Computed values

[r2SCAN+U] Co2Ti3V(PO4)6 (P1, no. 1): cell volume per atom = 12.2 Å³ per atom